At the r2SCAN with HSE06 band edges level, Nb on Zr's site in Zr2WO4(PO4)2 (Pbcn) (in the growth that favours it most) (remark: further charges may be stable) shows a formation energy with the Fermi level at midgap of -0.17 eV.
According to r2SCAN with HSE06 band edges, a Sn substitutional on Hf in monoclinic HfO2 (P2_1/c) (optimal growth conditions for forming the defect) (remark: further charges may be stable) has a formation energy with the Fermi level at midgap of 0.54 eV.